DFT results

Calculations on L10 FeNi (P4/mmm, no. 123) (Cmmm starting structure) with MEAM (force field) yield a relative energy E_rel vs. the CuPt-type polymorph of -54.57 meV per atom.